MnPdCu2 (Pmmn) was studied in DFT (r2SCAN), where its total magnetic moment per atom equals 1.10 μB per atom.

Within r²SCAN+U+rVV10, CsBe2MnCl8 (P-1) is found to have a total magnetic moment per atom of 0.33 μB per atom.

Y8InAl2 (Immm) was studied in DFT (r2SCAN), where its total magnetic moment per atom equals 0.00 μB per atom.

Within DFT (r2SCAN), VCr3 (Immm) is found to have a total magnetic moment per atom of 0.00 μB per atom.

TiCoNiPt (Pmmm) was studied in DFT (r2SCAN), where its total magnetic moment per atom equals 0.22 μB per atom.

Within DFT (r2SCAN), La12Co6Ni (Im-3) is found to have a total magnetic moment per atom of 0.05 μB per atom.

V3Mn4Fe (P4/mmm) was studied in DFT (r2SCAN), where its total magnetic moment per atom equals 0.86 μB per atom.

Within DFT (r2SCAN), PbYb2AlF9 (P-1) is found to have a total magnetic moment per atom of 0.05 μB per atom.

Within r²SCAN+U+rVV10, RbNaMnCl6 (P312) is found to have a total magnetic moment per atom of 0.33 μB per atom.

NpOsSi (Pnma) was studied in DFT (r2SCAN), where its total magnetic moment per atom equals 0.00 μB per atom.

Fe4Al2C (I4_1/amd) was studied in DFT (r2SCAN), where its total magnetic moment per atom equals 0.28 μB per atom.

AcFeO3 (Imma) was studied in r²SCAN+U, where its total magnetic moment per atom equals 0.00 μB per atom.

Within r²SCAN+U, xieite (FeCr2O4) is found to have a total magnetic moment per atom of 0.00 μB per atom. Measurements on FeCr2O4 (spinel, Fd-3m) find a saturation moment per atom of 0.12 μB.

Within DFT (r2SCAN), La2FeCo3Si4 (P-4m2) is found to have a total magnetic moment per atom of 0.00 μB per atom.

Within DFT (r2SCAN), V2MoRh (Cmcm) is found to have a total magnetic moment per atom of 0.23 μB per atom.

Within r²SCAN+U, CeMnO(AsO4) (C2/c) is found to have a total magnetic moment per atom of 0.75 μB per atom.